Calculated properties

r2SCAN+rVV10 run on BiTeY (space group I4/mmm) finished: net magnetization = 0.00 μ_B/atom
HSE06 hybrid DFT run on KS3U (space group Pnma) finished: computed band gap E_g = 2.13 eV
r2SCAN meta-GGA run on AgScSe2 (space group Fd-3m), (210) surface (remark: perhaps lowered by a distortion) finished: γ_surf = 0.45 J m-2
HSE06 hybrid DFT run on Cu2NiO3 (space group Pmmn) finished: HSE06 maximum zone-center phonon frequency without the non-analytical term correction = 587 cm⁻¹, HSE06 I_IR of the most intense line = 1209 km/mol per formula unit, summed intensity of all IR-active modes per unit volume with the HSE06 hybrid functional = 52.36 km/mol per Å³, HSE06 intensity of the strongest IR band as a share of the total IR intensity = 39 %, position of the strongest IR peak (HSE06) = 458 cm⁻¹